First-principles data

DFT-r2SCAN run on Y₆BiO₁₂ (R3̄, No. 148), uniaxial strain ∥ [0001]: -2.4% finished: lattice parameter along the a axis = 9.975 Å, unit-cell parameter c = 9.117 Å, mass density = 5.925 g/cc, mean nearest-neighbor separation = 2.177 Å, shortest Bi–X distance (X in the first shell) = 2.100 Å, maximum first-shell bond length around bismuth = 2.100 Å